Computed values

According to r²SCAN, the C impurity in the coherent twin boundary (Σ3 [1-10](111) symmetric tilt) of FCC Ir (interstitial, 5.21 solute atoms per nm²) (remark: the solute's site lies off the boundary plane) has a minimum C-Ir distance of 2.04 Å, a Bader-analysis charge state of the carbon solute (negative = electrons gained) of -0.66 e and a Δδ_n (normal expansion, relative to clean GB) of 0.29 Å.